With r2SCAN, we obtain for the (110) surface of Ni3Ga3Al (Ia-3d) (remark: on the Ni3Ga2Al2 side of (110), next to Ni) a r2SCAN E_act for H2_ads dissociation of 0.10 eV and a r²SCAN transition state energy for dissociative chemisorption of H2 of -0.08 eV.
Calculations on Fe2YbGe2 (I4/mmm) with r2SCAN yield a maximum local moment m_max of 2.81 Bohr magnetons, a saturation magnetization of 0.77 T, an abs(P(E_F)) of 46 % and a FM stabilisation energy against the most favourable competing order of 9 meV per magnetic atom.
With r2SCAN+rVV10, we obtain for Hg7MoSbP12 (P-3) a mass density of 6.98 g/cm³, an energy above the convex hull of competing phases of 218 meV atom⁻¹ and an atomisation energy per atom of 2.57 eV/atom.
Calculations on the (11-20) surface of B2AsP (P3m1) with r2SCAN yield a surface energy of 1.43 J/m².